DFT results

monoclinic ZrO$_{2}$, Cr$_\text{Zr}$, charge -1, spin 3/2, about C1 symmetry, nucleus: Zr with 7 O at 2.05 to 2.31 Å, 3.3 Å from the atom with the most spin | r2SCAN on HSE06 geometries (remark: hardly checked against measurements for such a metal; the isotropic part is numerically unsure by about 3 MHz; the isotropic part lacks core polarization; in a test radical the isotropic part was over 25% off the all-electron value) | isotropic ⁹¹Zr hyperfine coupling a -2.37 MHz